With r²SCAN, we obtain for NiSb2 on top of 3C-SiC(110) an interface energy of 2.27 J/m².